First-principles data

1T-WS2, at 1 GPa by DFT-PBEsol (remark: doubtful: it includes the strain energy of another functional's geometry) -> enthalpy relative to the trigonal prismatic (2H) structure 297.4 meV/atom